DFT results

1. c-boron nitride, (110) surface, 14.0 Å film: RPBE ionization energy 6.56 eV
2. Sr2HfZrO6 (I4/m), (100) surface, 11.5 Å film: DFT (PBEsol) ionization energy 6.05 eV
3. ordered Hf₀.₅Ti₀.₅N (P-3m1, trigonal): RPBE (remark: doubtful: it includes the strain energy of another functional's geometry) ΔEf -1.40 eV atom⁻¹
4. TiWRh₂ (P4/mmm, tetragonal), (110) surface, 5.9 Å film: DFT (PBE) surface energy γ 2.53 J/m²
5. Nb2Mo3 (I4/mmm): rev-vdW-DF2 mean density of states in a window of roughly ±0.2 eV centred on EF 0.547 states/eV per atom
6. hexagonal trilithium phosphide (P6₃/mmc, hexagonal): MACE-MPA-0+D3(BJ) (machine-learned potential) ΔEf -0.76 eV atom⁻¹
7. SnBiSbTe4, neutral Bi-on-Sb antisite in a sheet, 28-atom cell: DFT (PBE) thickness d from the bottommost to the topmost atom 11.26 Å, average outward displacement of the defect's nearest neighbors 0.056 Å, greatest distance moved by any host atom 0.088 Å
8. C15 TiCo2 (Fd-3m), neutral Co-on-Ti antisite, 24-atom cell, Ti-rich: PET-OMat-S (machine-learned potential) E_f 1.70 eV
9. CrB-type YGe, (110) surface, 12.0 Å film: PET-MAD-S 1.6 (machine-learned potential) surface energy γ 1.68 J/m²
10. Pt2Mo-type VNi₂, (100) surface, 6.2 Å film: rev-vdW-DF2 mean density of states in a window of roughly ±0.2 eV centred on EF 1.215 states/eV per atom
11. Ni2In3 (P-3m1), neutral In vacancy (6-fold site), 30-atom cell, Ni-rich: DFT (PBEsol) (remark: doubtful) E_f 1.69 eV
12. CaPdBr6 (R-3), Pt substituting for Pd, 1 in 4: MACE-MPA-0 (machine-learned potential) energy of substitution -0.43 eV